We ran HSE06 on Ga4Al3InP8 (space group Pm) (remark: doubtful: it includes the strain energy of another functional's geometry) and found that its energy of mixing from GaAlP2 and GaInP2 in the Pm structure is 3.146 meV/atom.